Q: What does transition-state theory on optB88-vdW//r²SCAN+rVV10 give for the reaction O-[C3H9Si]* + Ru(EtCp)2 → O-Ru(EtCp)* + [C3H9Si]EtCp (Ru(EtCp)2 = bis(ethylcyclopentadienyl)ruthenium) at a full inhibitor layer of hexamethyldisilazane (bound by SiMe3(NHSiMe3) + H* → SiC3H9* + SiC3H11N; 2.8 per nm²), less one molecule per cell, on non-crystalline SiO2 with 4.1 surface OH groups per square nanometer (1.45 nm² supercell, gas pressure 10 Pa) (remark: not checked against measurements; a higher saddle may lie on the way; from a constrained structure, not a true saddle; one patch of a glass that a learned potential made; the separated products may be too high; the slab has a lower form; with estimated vibrations)?
A: The log10 of the net rate per site in s⁻¹ at 150 °C, for this reaction in the absence of competing ones is -37.2, the log10 of the net rate per site in s⁻¹ at 250 °C, for this reaction in the absence of competing ones is -30.7 and the log10 of the net rate per site in s⁻¹ at 350 °C, for this reaction in the absence of competing ones is -26.3.